Within HSE06 hybrid DFT, In2Al2AsSb3 (P3m1) is found to have a computed direct band gap of 0.379 eV and a directionally averaged hole effective mass (harmonic mean) of 0.146 mₑ.